crystal; space group; case; method; remark; pairing energy (Fermi level at the host's own trapped hole's level, energy released on pairing) [eV]
monoclinic hafnium oxide; P2_1/c; yttrium–hydrogen defect pair (Y_{Hf}–H_{i}); HSE06; the host may rearrange around Y_Hf(+1); 0.06